Simulation summary

CsCl-type ThSe | DFT-r2SCAN | lowest principal value of ρ_e-ph at 300 K from the r2SCAN functional 5.75 μΩ·cm | resistivity anisotropy ρ_max/ρ_min (r2SCAN) 1 | phonon contribution to the resistivity at 77 K (Ziman formula, r2SCAN meta-GGA) 1.03 μΩ·cm | r2SCAN relative temperature coefficient of the electron-phonon resistivity, d(ln ρ)/dT, at 300 K 0.35 % per K | electron transport lifetime τ_tr at 300 K (Drude model, r2SCAN) 35.7 fs | plasma energy ħω_p (r2SCAN) 4.88 eV
HfGeTe (space group P4/nmm, No. 129) | DFT-r2SCAN | lowest principal value of ρ_e-ph at 300 K from the r2SCAN functional 11.26 μΩ·cm | resistivity anisotropy ρ_max/ρ_min (r2SCAN) 16.35 | phonon contribution to the resistivity at 77 K (Ziman formula, r2SCAN meta-GGA) 2.35 μΩ·cm | r2SCAN relative temperature coefficient of the electron-phonon resistivity, d(ln ρ)/dT, at 300 K 0.37 % per K | electron transport lifetime τ_tr at 300 K (Drude model, r2SCAN) 22.1 fs | plasma energy ħω_p (r2SCAN) 3.68 eV
PdRhLiGe (space group F-43m, No. 216) | DFT-r2SCAN | lowest principal value of ρ_e-ph at 300 K from the r2SCAN functional 9.09 μΩ·cm | resistivity anisotropy ρ_max/ρ_min (r2SCAN) 1 | ρ_ph(77 K) from Ziman's resistivity formula 1.42 μΩ·cm | r2SCAN relative temperature coefficient of the electron-phonon resistivity, d(ln ρ)/dT, at 300 K 0.367 % per K | electron transport lifetime τ_tr at 300 K (Drude model, r2SCAN) 17.6 fs | plasma energy ħω_p (r2SCAN) 5.52 eV
PtRh3P2 (space group P-4m2, No. 115) | DFT-r2SCAN | lowest principal value of ρ_e-ph at 300 K from the r2SCAN functional 4.83 μΩ·cm | resistivity anisotropy ρ_max/ρ_min (r2SCAN) 1.04 | phonon contribution to the resistivity at 77 K (Ziman formula, r2SCAN meta-GGA) 0.68 μΩ·cm | r2SCAN relative temperature coefficient of the electron-phonon resistivity, d(ln ρ)/dT, at 300 K 0.38 % per K | electron transport lifetime τ_tr at 300 K (Drude model, r2SCAN) 36.7 fs | plasma energy ħω_p (r2SCAN) 5.22 eV
Be4CuSc (space group P-6m2, No. 187) | DFT-r2SCAN | lowest principal value of ρ_e-ph at 300 K from the r2SCAN functional 10.08 μΩ·cm | resistivity anisotropy ρ_max/ρ_min (r2SCAN) 1.72 | phonon contribution to the resistivity at 77 K (Ziman formula, r2SCAN meta-GGA) 0.97 μΩ·cm | temperature coefficient of the phonon-limited resistivity at 300 K 0.464 % per K | electron transport lifetime τ_tr at 300 K (Drude model, r2SCAN) 13.4 fs | plasma energy ħω_p (r2SCAN) 5.11 eV
TiMgB4 (space group P6/mmm, No. 191) | DFT-r2SCAN | lowest principal value of ρ_e-ph at 300 K from the r2SCAN functional 6.25 μΩ·cm | resistivity anisotropy ρ_max/ρ_min (r2SCAN) 1.15 | phonon contribution to the resistivity at 77 K (Ziman formula, r2SCAN meta-GGA) 0.16 μΩ·cm | temperature coefficient of the phonon-limited resistivity at 300 K 0.587 % per K | electron transport lifetime τ_tr at 300 K (Drude model, r2SCAN) 35.6 fs | plasma energy ħω_p (r2SCAN) 4.48 eV
GaZr2Sb3 (space group P-4m2, No. 115) | DFT-r2SCAN | lowest principal value of ρ_e-ph at 300 K from the r2SCAN functional 21.87 μΩ·cm
Pd5ZnSe (space group P4/mmm) | DFT-r2SCAN | lowest principal value of ρ_e-ph at 300 K from the r2SCAN functional 21.30 μΩ·cm | resistivity anisotropy ρ_max/ρ_min (r2SCAN) 1.64 | ρ_ph(77 K) from Ziman's resistivity formula 5.72 μΩ·cm | r2SCAN relative temperature coefficient of the electron-phonon resistivity, d(ln ρ)/dT, at 300 K 0.348 % per K | electron transport lifetime τ_tr at 300 K (Drude model, r2SCAN) 19.5 fs | plasma energy ħω_p (r2SCAN) 2.95 eV